Computed values

| Crystal | Symmetry | Functional | Shear modulus [GPa] | Young's modulus [GPa] |
|---|---|---|---|---|
| Li$_{2}$SiTeO$_{6}$ | C2 | r2SCAN+rVV10 | 43 | 113 |